First-principles data

With r²SCAN+rVV10, we obtain for SrCa₂Cu₂ [Cmc2₁] a mean atoms-in-molecules (AIM) charge on Sr of 1.07 e, a mean atoms-in-molecules (AIM) charge on Ca of 0.87 e and a mean atoms-in-molecules (AIM) charge on Cu of -1.40 e.

With r²SCAN shifted to the HSE06 gap, we obtain for CaAsO3 [P-1] a real part of the refractive index at 589 nm with the electric field 38° off the a axis of 1.78, a refractive index at 589 nm in a direction 25° from the b axis of 1.82 and a real part of the refractive index at 589 nm with the electric field 54° off the a axis of 1.83.

With r²SCAN+rVV10 shifted to the HSE06 gap, we obtain for CsErZnSe₃ [Cmcm] a long-wavelength refractive index of 2.29, an electronic part of the relative permittivity (εel) of 5.26, an index of refraction at 589 nm of 2.42, a static electronic birefringence of 0.115, a birefringence at 589 nm of 0.146 and an Abbe number Vd of 14.

Calculations on SrLaPd₄Sn₂ [P6̄m2] with DFT-r2SCAN yield an EFG tensor eigenvalue Vzz for Sr of -5.46 ×10²¹ V/m², a strontium electric field gradient (EFG) asymmetry parameter of 0.00, a Sr quadrupolar coupling constant CQ (absolute value) of 40.3 MHz, a highest nuclear quadrupole resonance frequency of strontium of 6.71 MHz, an EFG tensor eigenvalue Vzz for La of -10.6 ×10²¹ V/m² and a lanthanum electric field gradient (EFG) asymmetry parameter of 0.00.

Calculations on MgNiRh₂ [P4/mmm] with DFT-r2SCAN yield a V/N of 13.3 Å³ per atom.

With DFT-r2SCAN, we obtain for CaRh₄In [F4̄3m] a bare intraband plasma frequency ħω_p of 4.36 eV, a lowest plasmon excitation energy of 10.03 eV, a Q_LSP (−ε′/ε″) at 633 nm of 0.60, a solar energy absorption of an opaque layer of 30 %, a visible transmittance T_vis at a film thickness of 10 nm of 19 % and an average interband contribution to Im(ε) in the 800–2500 nm range of 60.

Calculations on Ni₄Al₃Ge [R3] with DFT-r2SCAN yield a shortest Ni–Ge bond length of 2.35 Å and a shortest Ni–Al bond length of 2.41 Å.

Calculations on Na2Ce(CO3)(PO4) [P21/m] with r²SCAN+U yield a mean Bader atomic volume of sodium of 9.2 Å^3, a mean Bader atomic volume of cerium of 18.0 Å^3, a mean Bader atomic volume of carbon of 3.5 Å^3, a mean Bader atomic volume of phosphorus of 2.8 Å^3 and a mean Bader atomic volume of oxygen of 17.1 Å^3.